Simulation summary

formula & space group & theory & result \\
\hline
Fe$_{2}$InZr & Pmma, No. 51 & r²SCAN with spin–orbit coupling & magneto-crystalline anisotropy energy density K$_{MCA}$ 0.16 MJ/m³; E$_{MAE}$ 0.033 meV per magnetic atom \\
Cr2MnSi & Immm & r²SCAN with spin–orbit coupling & magneto-crystalline anisotropy energy density K$_{MCA}$ 0.44 MJ/m³; E$_{MAE}$ 0.062 meV per magnetic atom \\
CaCm$_{2}$S$_{4}$ & I$\bar{4}$2d, No. 122 & r²SCAN with spin–orbit coupling & magneto-crystalline anisotropy energy density K$_{MCA}$ -2.84 MJ/m³; E$_{MAE}$ -1.4 meV per magnetic atom \\
CoRu$_{4}$Sc$_{5}$ & P4/mmm, No. 123 & r²SCAN with spin–orbit coupling & magneto-crystalline anisotropy energy density K$_{MCA}$ -0.026 MJ/m³; E$_{MAE}$ -0.026 meV per magnetic atom \\
Zr4Co & I4/m & r²SCAN with spin–orbit coupling & magneto-crystalline anisotropy energy density K$_{MCA}$ 0.061 MJ/m³; E$_{MAE}$ 0.039 meV per magnetic atom \\
MnCuSb & F-43m & r²SCAN with spin–orbit coupling & magneto-crystalline anisotropy energy density K$_{MCA}$ 0.38 MJ/m³; E$_{MAE}$ 0.13 meV per magnetic atom \\
Co$_{2}$MgTi$_{2}$ & P4/mbm, No. 127 & r²SCAN with spin–orbit coupling & magneto-crystalline anisotropy energy density K$_{MCA}$ 0.21 MJ/m³; E$_{MAE}$ 0.046 meV per magnetic atom \\
MnTe (manganese telluride) & P2$_{1}$/m, No. 11 & r²SCAN with spin–orbit coupling & magneto-crystalline anisotropy energy density K$_{MCA}$ 0.10 MJ/m³; E$_{MAE}$ 0.035 meV per magnetic atom \\
MnPd$_{9}$Sn$_{2}$ & P4/mmm, No. 123 & r²SCAN with spin–orbit coupling & magneto-crystalline anisotropy energy density K$_{MCA}$ 0.15 MJ/m³; E$_{MAE}$ 0.18 meV per magnetic atom; anisotropy field B$_{a}$ 1.3 T \\
MnAu3 & P4/mmm & r²SCAN with spin–orbit coupling & magneto-crystalline anisotropy energy density K$_{MCA}$ -1.15 MJ/m³; E$_{MAE}$ -0.49 meV per magnetic atom \\
Cr$_{4}$GeInN$_{2}$ & P$\bar{6}$m2, No. 187 & r²SCAN with spin–orbit coupling & magneto-crystalline anisotropy energy density K$_{MCA}$ -0.44 MJ/m³; E$_{MAE}$ -0.070 meV per magnetic atom \\
FeMn$_{2}$Ni & P4mm, No. 99 & r²SCAN with spin–orbit coupling & magneto-crystalline anisotropy energy density K$_{MCA}$ -2.13 MJ/m³; E$_{MAE}$ -0.17 meV per magnetic atom \\
Sc2V2Ge2N & I4/mmm & r²SCAN with spin–orbit coupling & magneto-crystalline anisotropy energy density K$_{MCA}$ 0.24 MJ/m³; E$_{MAE}$ 0.083 meV per magnetic atom \\
Fe5B3 & I4/mcm & r²SCAN with spin–orbit coupling & magneto-crystalline anisotropy energy density K$_{MCA}$ -0.20 MJ/m³; E$_{MAE}$ -0.018 meV per magnetic atom \\
HfCo5B2 & Immm & r²SCAN with spin–orbit coupling & magneto-crystalline anisotropy energy density K$_{MCA}$ 0.61 MJ/m³; E$_{MAE}$ 0.064 meV per magnetic atom; anisotropy field B$_{a}$ 1.8 T; magnetic hardness parameter κ 1.04; upper bound on (BH)_max 141 kJ/m³ \\
Gd2VO4(PO4) & I-4m2 & r²SCAN with spin–orbit coupling & magneto-crystalline anisotropy energy density K$_{MCA}$ 0.21 MJ/m³; E$_{MAE}$ 0.10 meV per magnetic atom \\